crystal & space group & method & result \\
\hline
C₃H₂N₆O₂ & P2₁2₁2₁, #19 & r2SCAN+rVV10 & electrons per atom (filled shells, C 2p) 2.4; band centre from the valence band top (filled shells, C 2p) -4.26 eV; electrons per atom (filled shells, H 1s) 0.6; band centre from the valence band top (filled shells, H 1s) -4.64 eV; electrons per atom (filled shells, O 2p) 4.3; band centre from the valence band top (filled shells, O 2p) -2.26 eV \\
C₂HCsN₈ & Pc, #7 & r2SCAN+rVV10 & electrons per atom (filled shells, Cs 5p) 6.0; band centre from the valence band top (filled shells, Cs 5p) -5.72 eV; electrons per atom (filled shells, C 2p) 2.5; band centre from the valence band top (filled shells, C 2p) -5.87 eV; electrons per atom (filled shells, N 2p) 3.4; band centre from the valence band top (filled shells, N 2p) -3.80 eV \\